Simulation summary

Formula, Symmetry, Functional, Largest local spin magnetic moment μ_spin [Bohr magnetons], experimental value
WV₃Hf₉P, "P6₃/mmc, no. 194", DFT-PBE, 0.000, -
NiVRbO₆, "Imma, no. 74", HSEsol, 0.734, -
Sn₂Ga₃Fe₅, "Cmcm, no. 63", DFT-PBE, 2.220, -
BiMnO3, C2/m, r²SCAN+rVV10, 2.906, "BiMnO3 (monoclinic perovskite, C2): ordered moment = 3.2 μB (for Mn, 20 K, neutron powder diffraction)"